Calculations on the surface reaction CHCHCHCHCH* → CHCHCCHCH* + H* on the Ni-terminated δ-Ni2Si(100) surface (axes b < a < c) with rev-vdW-DF2 (remark: not checked against measurements) yield a ΔE_rxn (species adsorbed separately) of 0.00 eV.

With ωB97M-V//ωB97X-D3(BJ), we obtain for gaseous Mo(acac)2 (name: bis(acetylacetonato)molybdenum) a Mo 4d AO contribution to the ionized MO (vertical ionization) of 77 %, an O 2p AO contribution to the ionized MO (vertical ionization) of 14 % and a hole-orbital RMS radius (vertical ionisation) of 1.4 Å.

With r²SCAN+rVV10, we obtain for the etch step (*O)SiF3 + H(g) → *O• + SiHF3(g) (H• breaking the last Si-O back bond, from the Si side; once the site has reacted with 2 HF) on α-cristobalite SiO2(101) with 4.9 F per nm² (1.63 nm² cell) a zero-point energy correction to the activation barrier, relative to the adsorbed state of 0.11 eV, a difference in zero-point vibrational energy between the transition state and the separated reactants of 0.14 eV, a ΔZPE_ads (before reaction) of 0.03 eV and a ZPE correction to the reaction energy (separated reactants → separated products) of 0.15 eV.

With r²SCAN+rVV10, we obtain for the reaction Si-N + HBr → Si-Br + H-N of one molecule with one Si-N bond in a-Si2N2O (at one 1.73 Å bond picked for a low transition state, with the attacked Si bonded to 1 O and 3 N, and the leaving N to 3 Si at angles of 93° and 156° to the bond, at the transition state) (remark: a learned potential made the glass; the highest of 2 saddles; the attacked bond doesn't fully break; a higher saddle may lie on the way) an interatomic distance from the attacked Si center to the leaving-group N of 1.92 Å, a Si–Br_mol distance at the attacked Si of 2.93 Å, a distance d(Br–H) between the molecule's Br and the H being transferred of 1.90 Å and a distance d(N–H) between the leaving and transferred atoms of 1.10 Å.

With harmonic transition-state theory on optB88-vdW//rev-vdW-DF2, we obtain for the step in which adsorbed CHCCHCCHCHO and adsorbed O react to give adsorbed CHCCHCCHCO and adsorbed OH on Ru(0001) (remark: the same calculation in rev-vdW-DF2 missed its lab check on barriers) a log10 of the forward rate constant in site⁻¹ s⁻¹ at 200 °C and unit coverages of -2.4, a log10 of the forward rate constant in site⁻¹ s⁻¹ at 300 °C and unit coverages of 0.4, a log10 of the forward rate constant in site⁻¹ s⁻¹ at 400 °C and unit coverages of 2.4 and a log₁₀(k_−1/s⁻¹), reverse step, per site with θ = 1 for each reacting adsorbate, T = 300 °C of 2.4.

Calculations on substitutional W at a top-layer Ru site of Al/Ru-terminated RuAl(110) with BEEF-vdW on rescaled rev-vdW-DF2 geometries (remark: the same calculation in rev-vdW-DF2 missed its lab check on pure metals) yield a reaction energy ΔE for host + W(s) → W-substituted host + Ru(s) of 1.12 eV and a segregation energy relative to the equivalent site 4.2 Å below the surface (negative if this site is favored) of -0.21 eV.

Calculations on an H atom (neighbours Zn at 1.63 Å (which has 3 O), Zn at 1.71 Å (3 O); nearest O at 2.60 and 2.69 Å) at interstitial H (charge -1; as H on metal; nearest metals Zn at 1.6 Å, Zn at 1.7 Å, Zn at 2.5 Å, Zn at 2.9 Å and Zn at 3.1 Å) in InGaZnO4 (amorphous, low density, 5.53 g/cm³) with HSE06 on r²SCAN geometries (remark: such values missed their lab check, which had only other elements; a learned potential made the glass; usually not the lowest form at this charge; includes a lasting rearrangement of the glass) yield a quadrupolar coupling C_Q(²H) of 0.054 MHz and a η (EFG) of 0.74.

Calculations on the metathesis reaction Zn(C2H5)2 + Si2H6 → ZnH(C2H5) + CH3CH2SiH2SiH3 in the gas phase with ωB97X-D3(BJ) yield a first reactant's reacting Zn–C bond length of 1.96 Å, a Mayer bond order in reactant 1 of the Zn–C bond involved in the reaction of 0.97, a Hirshfeld stockholder charge of the first reactant's zinc atom of 0.48 e, an internuclear distance of the reacting Si–H bond in the second reactant of 1.49 Å, a Mayer's bond order for the reacting silicon-hydrogen bond in the second-listed reactant of 0.95 and a second reactant's Hirshfeld charge on the reaction-site silicon atom of 0.2 e.

With HSE06-D3(BJ)//r²SCAN+rVV10, we obtain for the reaction N-H* + Ru(EtCp)2 → N-Ru(EtCp)* + EtCpH (Ru(EtCp)2 = bis(ethylcyclopentadienyl)ruthenium) at a full inhibitor layer of acetylacetone (enol) (bound by Hacac + NH2* → C5H7O2* + NH3; 3.4 per nm²) on non-crystalline Si3N4 with 4.3 surface NH2 and 4.3 surface NH per square nanometer (1.16 nm² cell) (remark: not checked against measurements; from a constrained structure, not a true saddle; its edge-sharing tetrahedra may be unusually reactive; one patch of a glass that a learned potential made; the slab has a lower form) an energy of the transition state with respect to the separated reactants of 5.98 eV, an energy barrier with respect to the adsorbed state of 6.75 eV and a TS energy on the inhibited surface relative to that on the uninhibited surface, each at its best site of 4.30 eV.

Calculations on the reaction AlCl(AsH3)(g) + e⁻ → AlCl⁻(g) + AsH3(g) with ωB97M-V//ωB97X-D3(BJ) (remark: not checked against measurements) yield a reaction threshold energy from thermochemistry at 0 K of 0.06 eV.

With HISS, we obtain for interstitial O in amorphous In-Zn oxide (In:Zn = 2:1) (at a site where it rests at charge 0 as a peroxide ion, with O bonded to Zn at 1.96 Å, In at 2.20 Å, In at 2.56 Å, and O bonded to Zn at 2.03 Å, In at 2.23 Å, Fermi level at the conduction band minimum, against ½O2) (remark: a learned potential made the glass; not checked against measurements, and a related check on crystals missed; a single hole may be bound too weakly; one site in one model) an energy required to form the defect in charge state -1 of -0.35 eV.

Calculations on a surface Ti atom (bonded to 5 N, and to Cl of the adsorbate; 0.1 Å above the adsorbate-free surface's top heavy atom; one of 2 alike) beside the adsorbed product of the step HfCl3* → HfCl2* + Cl* (earlier: HfCl4 dissociates at its bond to Cl) on bare (100) face of TiN (coverage 0.86 per nm²) with RPBE ΔSCF on r²SCAN+rVV10 geometries (remark: its lab check passed, but had no case like this; its calibration, in a metal, may not carry over; the product may have lower forms) yield a Ti 2p3/2 core-level binding energy (CLBE, Fermi-level reference, aligned to one measured peak) of 455.24 eV.

With r²SCAN+rVV10, we obtain for the etch step *WBr2 + *Br → WBr3(g) (the W is an adatom, and takes Br from the terrace) on Br-covered W(110) (0.9 Br atoms per nm² on the terrace) (1.13 nm² cell) (remark: not checked against measurements; the open-shell product is less sure) an energy change of reaction through to fully separated products of 7.13 eV and an energy to desorb the gaseous product of 5.97 eV.

Calculations on the reaction Rh(CH3C(CH2)CH3)Cl2* → RhCl2* + CH3C(CH2)CH3* on Al/Rh-terminated RhAl(110) with harmonic transition-state theory on r²SCAN+rVV10//rev-vdW-DF2 (remark: the same calculation in rev-vdW-DF2 missed its lab check on barriers; no saddle, as the path falls straight to the products) yield a base-10 logarithm of the forward reaction rate constant in s⁻¹ at 200 °C of 7.7, a base-10 logarithm of the forward reaction rate constant in s⁻¹ at 300 °C of 8.6, a base-10 logarithm of the forward reaction rate constant in s⁻¹ at 400 °C of 9.3 and a log₁₀(k_−1/s⁻¹), reverse step, per site with θ = 1 for each reacting adsorbate, T = 300 °C of 7.4.

With PBEsol on HSE06 geometries, we obtain for the H_i-V_C complex in cubic C [Fd-3m] (charge 0, spin 3/2, about C3v symmetry, nucleus: C with 4 C at 1.53 to 1.55 Å, 2.39 Å from the atom with the most spin, mean of 9 alike) (remark: a state with opposed spins is lower; not HSE06's ground state) a ¹³C Fermi contact term a of 10.8 MHz, a dipolar part of the ¹³C hyperfine interaction, (A∥ − A_iso)/2 of 1.89 MHz and a Voronoi spin population of the atom of 0.043 electrons.

Calculations on an O atom (neighbours Ga at 1.86 Å (which has 4 O), Ga at 1.91 Å (4 O), Zn at 1.97 Å (3 O); 2.43 Å from the defect) at an O vacancy (charge +1; the missing O was bonded to 1 Ga and 3 Zn; nearest metals Zn at 1.9 Å, Zn at 1.9 Å, Ga at 2.0 Å, Zn at 2.1 Å and Zn at 3.7 Å) in Ga-Zn-O in the amorphous phase (Ga:Zn at. ratio 1:1) with LAK on r²SCAN geometries (remark: not checked against measurements; a learned potential made the glass; this form is never the stable one in HSE06) yield a ¹⁷O Fermi contact term of -85.0 MHz, a principal ¹⁷O HFCC (smallest in magnitude) of -76.0 MHz, a ¹⁷O hyperfine tensor eigenvalue of second-largest magnitude of -77.0 MHz and a ¹⁷O hyperfine principal value (largest in magnitude) of -103 MHz.